Q: What does HSE give for trigonal lithium cerium nitride (Li2CeN2) (#164)?
A: The theoretical band gap is 2.8 eV.

Q: What does HSE give for CaCu3Ni4V16O48 (C2)?
A: The theoretical band gap is 3.5 eV.

Q: What does r2SCAN+U+rVV10 give for MnGe2Se4 (C2/m)?
A: The theoretical band gap is 0.3 eV.

Task: estimate the HSE result for tetragonal silver gallium iodide (AgGaI4) (#82).
Answer: theoretical band gap 3.3 eV

Task: estimate the HSE result for tetragonal barium lanthanum palladium oxide (BaLa2PdO5) (#127).
Answer: theoretical band gap 4.3 eV

Q: What does r2SCAN+rVV10 give for monoclinic cesium tantalum nickel selenide (Cs2TaNiSe4) (#15)?
A: The theoretical band gap is 0.7 eV.

Q: What does HSE give for stannite Cu2HgSnTe4?
A: The theoretical band gap is 0.4 eV.

Q: What does an optimally tuned hybrid with spin-orbit coupling give for cubic lutetium stannate (Lu2Sn2O7) (#227)?
A: The theoretical band gap is 5.2 eV.

Task: estimate the HSE result for Y16RhHf15O56 (R-3m).
Answer: theoretical band gap 2.1 eV

Q: What does DD-RSH-CAM with spin-orbit coupling give for monoclinic rubidium mercury selenide (Rb4HgSe3) (#9)?
A: The theoretical band gap is 3.4 eV.

Task: estimate the HSE result for trigonal barium ruthenium vanadium oxide (Ba7Ru16VO48) (#157).
Answer: theoretical band gap 1.5 eV

Measurements on CaS (Fm-3m) find a band gap of 4.41 eV.
Q: What does HSE give for cubic calcium monosulfide (CaS) (#216)?
A: The theoretical band gap is 4.7 eV.